Calculated properties

r²SCAN gives the Σ13 (52-70)[0001] symmetric tilt grain boundary in hcp Ru a shortest Ru-Ru distance of 2.19 Å.